Simulation summary

crystal & symmetry & theory & result & lab value \\
\hline
BaCaS2 & I41/amd & DFT-r2SCAN & enthalpy of formation -2.36 eV atom⁻¹ & - \\
iron sesquioxide (Fe2O3) & P-31c & r²SCAN+U & shear modulus 84 GPa; elastic modulus 217 GPa & Fe2O3 (hematite, R-3c): shear modulus 95.2 GPa (isotropic polycrystalline average), Young's modulus 275 GPa \\
Ba3La2Sb4 & R3 & DFT-r2SCAN & computed bandgap energy 0.88 eV & - \\
Sr2RuO5 & P21/c & DFT-r2SCAN & enthalpy of formation -2.14 eV atom⁻¹ & - \\
Ga2InMnTi4 & P4/mmm & DFT-r2SCAN & net magnetization 0.07 Bohr magnetons per atom & - \\
Au5Ru3 & P4/mmm & DFT-r2SCAN & D_calc 15.30 g/cm3; decomposition energy (negative if stable) 339 meV atom⁻¹; E_coh 4.16 eV atom⁻¹; electronic density of states at the Fermi level N(EF) 0.72 per eV per atom & - \\
F2OSi & Ama2 & AFQMC on cohesion (against r²SCAN) & auxiliary-field quantum Monte Carlo correction to the cohesive energy -0.01 eV atom⁻¹ & - \\
Co5Fe2Ga & P4/mmm & DFT-PBEsol & enthalpy of formation -0.07 eV atom⁻¹ & - \\
CoMn2Ru5 & Pmm2 & DFT-r2SCAN & bulk elastic modulus 220 GPa & - \\
C5Ta6 & C2/m & DFT-r2SCAN & D_calc 14.45 g/cm3; decomposition energy (negative if stable) -11 meV atom⁻¹; E_coh 8.52 eV atom⁻¹; electronic density of states at the Fermi level N(EF) 0.30 per eV per atom & - \\
InMn6Sb & P-6m2 & DFT-r2SCAN & enthalpy of formation -0.02 eV atom⁻¹ & - \\
BC7Rb & Ama2 & r²SCAN+rVV10 & shear modulus 66 GPa; elastic modulus 164 GPa & - \\